InGaZnO4 [P2/m], W on In's site, Ga and Zn ordered in rows, charge +1, spin 1, on the In site with 6 O at a mean 2.19 Å, about C2h symmetry, nucleus: Zn with 4 O at 1.96 to 2.04 Å, 3.55 Å from the atom with the most spin, mean of 4 alike by PBEsol on HSE06 geometries (remark: sensitive to the k-mesh; the isotropic part lacks core polarization) → a_iso(⁶⁷Zn) 3.24 MHz, ⁶⁷Zn anisotropic hyperfine constant b (A∥ = a + 2b) 0.17 MHz
amorphous Ga-Zn oxide (Ga:Zn = 1:2), O atom (bonded to 1 Ga and 2 Zn; 3.36 Å from the defect) at an O vacancy holding one H (charge +1; as H on metal; the missing O was bonded to 3 Ga; nearest metals Ga at 1.8 Å, Ga at 1.9 Å, Ga at 2.5 Å, Zn at 3.4 Å and Zn at 3.6 Å) by r2SCAN (remark: not checked against measurements; a learned potential made the glass; includes a lasting rearrangement of the glass; without the cell's charged background, about 0.2 eV higher per unit of positive charge; with the core hole its sign may differ) → O 1s BE shift (initial state only) vs. mean O BE of the defect-free film -0.06 eV, O 1s BE shift (initial state only, same atom, defective minus pristine) -0.16 eV
TS3 for Si–N cleavage in SiF3-NHSiH3 (Si3N4 cluster model) by OH⁻ in water, 2 further explicit waters, etchant at 1 mol/L, associative path; at this point: Si-N breaks and H transfer by ωB97M-V/SMD//B3LYP-D4 → Wiberg bond order between the central Si and the leaving N 0.40, IAO charge on the central Si atom 1.98 e, IAO charge on the leaving N -0.96 e
reaction [Ru(OH)4(H2O)2] + HSO4⁻ + H⁺ ⇌ [RuO(SO4)(H2O)4] + H2O in aqueous solution, ligand, in any protonation state: sulfate by ωB97M-V/SMD//B3LYP-D4 with 12 explicit outer waters (remark: not checked against measurements, and ωB97M-V/SMD's mean absolute error on binding constants is 2.5 log units) → logarithmic equilibrium constant log K at 25 °C 4.1, standard Gibbs free energy of reaction at 25 °C -23.4 kJ/mol
PtAl2 [Fm-3m], Br migration by the interstitial mechanism, at rest Br takes a site of Pt and pushes that atom out by r2SCAN (remark: not checked against measurements; the lowest interstitial has a host atom off its site, which may take a high barrier to reach; in the undisturbed crystal it would dissolve less, bind to vacancies much more strongly and perhaps move faster; reaching this path from the most stable site may cost more) → 3D migration energy barrier E_m without zero-point correction 2.71 eV, 3D migration energy barrier E_m with zero-point correction 2.71 eV
oxygen vacancy in amorphous indium–hafnium oxide (In:Hf atomic ratio 5:1) by HSE06 (remark: a learned potential made the glass; probably too shallow; leaves out levels buried in the valence band; some of its traps are shallow in r2SCAN, and may ionise in a larger cell) → standard deviation over sites of the occupied Kohn-Sham defect level, charge 0 0.45 eV
silicon, F_i–S_Si center, charge 0, spin 1/2, about Cs symmetry, nucleus: Si with 1 F at 1.62 Å and 3 Si at 2.32 to 2.33 Å, 4.42 Å from the atom with the most spin by HSE06 (remark: probably depends on the cell's size; sensitive to the k-mesh; the isotropic part lacks core polarization) → ²⁹Si principal hyperfine coupling constant (smallest in magnitude) -17.0 MHz, ²⁹Si hyperfine parameter A_2 (principal values ordered by magnitude) -17.1 MHz, largest-magnitude principal component of A(²⁹Si) -21.8 MHz
beta-Ga2O3 [C2/m], P on O's site, on the O site with 3 Ga neighbours at a mean 1.91 Å, net spin 0 μB at charge +1 and 1 μB at charge 0, in a metastable form at charge +1 by HISS (remark: a lower electronic state was found; one charge is never the lowest (negative U); other motions may carry the capture; one vibration describes it poorly; the host also self-traps holes; from an extrapolated curve; such barriers missed their lab check, and real ones can be far lower) → ΔE_b for h⁺ capture (Marcus), initial charge state 0 0.12 eV
amorphous In-Ga-O with In:Ga = 1:5, Ga atom (bonded to 4 O; 3.94 Å from the defect) at an O vacancy holding two H (charge +2; as one H on metal and a hydroxyl; the missing O was bonded to 3 Ga; nearest metals Ga at 1.9 Å, Ga at 1.9 Å, Ga at 3.1 Å, Ga at 3.8 Å and Ga at 3.9 Å) by r2SCAN (remark: such values missed their lab check; a learned potential made the glass) → ⁷¹Ga quadrupole coupling constant (C_Q) -15.0 MHz, asymmetry parameter of the nuclear quadrupole interaction 0.12
amorphous In-Ga-Zn oxide (In:Ga:Zn = 3:2:1), O atom (bonded to 2 In and 1 Ga at 1.85 to 2.19 Å), defect-free, quenched sample 3 by r2SCAN (remark: such values missed their lab check; a learned potential made the glass) → ¹⁷O quadrupole coupling C_Q (eQV_zz/h) 3.36 MHz, asymmetry parameter of the nuclear quadrupole interaction 0.56
clean C54-TiSi2(001), surface Ti atom (bonded to 8 Si, and to Cl and W of the adsorbate; level with the adsorbate-free surface's top heavy atom; one of 2 alike) beside intact adsorbed WCl5, adsorption density 0.64 nm⁻² by r2SCAN ΔSCF on r2SCAN+rVV10 geometries (remark: its lab check passed, but had no case like this; the thin slab distorts; the surface is metastable, as it has a lower form; its calibration, in a metal, may not carry over; at best metastable, as a reacted form is lower) → Ti 2p3/2 core-level binding energy (CLBE, Fermi-level reference, aligned to one measured peak) 453.76 eV
peroxyacetic acid oxidation of the Ge-Ge bond in GeH(GeH3)(SiH3)-GeH3, a cluster model of SiGe, in water, concerted oxidation with 3 additional explicit waters, etchant concentration 1 mol L⁻¹ by ωB97M-V/SMD//B3LYP-D4 (remark: this method missed its lab check; probably too high, as this functional overestimates saddles with a long O-O bond) → electronic energy of the transition state relative to the separated reactants (2 Ge-O bonds form, Ge-Ge breaks, O-O breaks and H transfer) 107.3 kJ/mol